pair of neutral Ru and Hg atoms in vacuum, lowest electronic state found, relative to the separated-atom limit; scalar-relativistic Hartree-Fock (remark: not checked against measurements); interaction energy ΔE_int at 0.4 Å: 7960.0 eV; interaction energy ΔE_int at 0.45 Å: 5540.2 eV; interaction energy ΔE_int at 0.5 Å: 3962.2 eV; interaction energy ΔE_int at 0.6 Å: 2182.4 eV; interaction energy ΔE_int at 0.7 Å: 1265.6 eV; interaction energy ΔE_int at 0.8 Å: 745.0 eV
monoclinic hafnium oxide (space group P21/c), vanadium substitutional on Hf, net charge +1 e; DFT (r2SCAN); V–O distance (7th nearest O atom): 2.36 Å; spring constant along the line from vanadium to the 7th closest oxygen atom: -4.0 eV/Å²
H-covered 4H-SiC(0001) with bilayer steps, apart from the reacting sites, reaction SiH2Cl2(g) → SiHCl2* + H* (dissociative adsorption) at two neighbouring atoms of a step's edge (bare C and bare C), in-plane supercell area 2.62 nm²; rev-vdW-DF2//r2SCAN+rVV10 (remark: r2SCAN+rVV10 missed its lab check on barriers; a spin crossing wasn't calculated; its electronic state is in doubt); barrier height referenced to the adsorbed state: 0.16 eV; saddle-point energy relative to the separated reactants: -0.15 eV; reverse barrier height Eb,rev: 3.56 eV; overall kinetic barrier (largest cumulative energy climb between any state and a later one): 0.16 eV
Si0.5Ge0.5(100) 2×1 with a single H bonded to each dimer atom, etch step (*Ge)2(*SiH)GeH + HF(g) → (*Ge)(*SiH)GeHF + *GeH (HF breaking the Ge-Ge back bond), 1.22 nm² slab cell; transition-state theory on RPBE//r2SCAN+rVV10 (remark: r2SCAN+rVV10 missed its lab check on barriers; one random arrangement of the alloy); log10 of the reaction rate per free site (s⁻¹) from the gas at 1 Torr and 25 °C: -24.2; log10 of the reaction rate per free site (s⁻¹) from the gas at 1 Torr and 250 °C: -12.4; log10 of the reaction rate per free site (s⁻¹) from the gas at 1 Torr and 600 °C: -6.1
clean Ru(0001) surface, Cl atom (bonded to Nb) of intact adsorbed NbCl5, coverage = 0.99/nm2; r2SCAN ΔSCF on r2SCAN+rVV10 geometries (remark: not checked against measurements); initial-state part of the Cl 2p3/2 shift (relative to Cl bonded to Nb in gaseous NbCl5, 2.27 Å from its heavy neighbour, after adding the adsorbate-free surface's work function): -1.65 eV
reaction MoCp(CO)2* → MoCp(CO)* + CO* on Mo(110); harmonic transition-state theory on r2SCAN+rVV10//rev-vdW-DF2 (remark: the same calculation in rev-vdW-DF2 missed its lab check on barriers; close to its periodic image, so may depend on the cell's size); log10 of the reverse rate constant in s⁻¹ at 300 °C, per site at unit coverages: 10.1
gas-phase reaction W(PF3)4 → W(PF3)3 + PF3; a collision-limit estimate on ωB97M-V//PBE0-D3(BJ) (remark: not checked against measurements); log10 of the upper-bound first-order rate constant (s⁻¹) in the high-pressure limit at 200 °C: 0.1; log10 of the upper-bound first-order rate constant (s⁻¹) in the high-pressure limit at 300 °C: 3.4; log10 of the upper-bound first-order rate constant (s⁻¹) in the high-pressure limit at 400 °C: 5.7
cubic InCu4Ca (space group F-43m); DFT (r2SCAN) (remark: not checked against measurements); Ca s contribution to the projected density of states at the Fermi level: 2 %; Ca p-state weight in the summed PDOS at EF: 1 %; Ca d-state weight in the summed PDOS at EF: 5 %; Cu s contribution to the projected density of states at the Fermi level: 14 %; Cu p-state weight in the summed PDOS at EF: 14 %; Cu d-state weight in the summed PDOS at EF: 21 %
fluorine interstitial in the subsurface region of Pt(111), energetically most favourable site up to 2.15 Å into the slab, at 2.1 F atoms per square nanometre; rev-vdW-DF2 (remark: metastable, as a structure with a displaced host atom lies lower); z(F) − z(top atoms of clean surface): -1.04 Å; distance from the fluorine atom to its nearest platinum neighbor: 2.06 Å; q_Bader(F): -0.57 e
gaseous SiH(NH2)2, name: diamidohydridosilicon; binary-encounter-Bethe (BEB) theory on Hartree-Fock orbitals with an ωB97M-V threshold (remark: not checked against measurements); total electron-impact ionization cross section at the peak: 8.86 Å²; electron energy at the ionization cross section maximum: 70 eV
alpha-Al2O3 (space group R-3c), Ni on Al's site, charge +1, no free-carrier scattering, averaged over directions; PBEsol (partly with r2SCAN force constants) + T-matrix and Boltzmann transport (remark: the same calculation in r2SCAN missed its lab check on dopants that give free carriers; the defect's scattering is probably a little low); critical defect concentration for a 10% drop in κL at 300 K: 1.1e+20 cm^-3
gaseous Fe(triaz)3, triaz: 1,3-diisopropyltriazenido; r2SCAN-D4//PBE0-D3(BJ) (remark: a ground state's spin is unsure); energy of the sextet relative to the doublet: 40.8 kJ/mol; energy of the quartet relative to the doublet: 48.5 kJ/mol